When ordered Ga0.5Al0.5P in Pmc2_1, No. 26 is calculated with DFT (PBEsol), the energy of formation is -0.5 eV/atom.
When RuIrNiSi6 in Imm2, No. 44 is calculated with DFT (PBE) (remark: doubtful: it includes the strain energy of another functional's geometry), the energy of formation is -0.4 eV/atom.
When ordered Au5Sb0.5As0.5 in R32, No. 155 is calculated with PET-OMAD-S (machine-learned potential), the energy of formation is 0.1 eV/atom.
When RuPt3 in Pm-3m, No. 221 is calculated with PET-OMat-S (machine-learned potential), the energy of formation is 0.1 eV/atom.